Computed values

BaMg2Ag2Ga2 [R-3m], Al substituting for Ga, 1 in 8; DFT (PBEsol); DOS within ~0.4 eV of EF: 0.536 states/eV per atom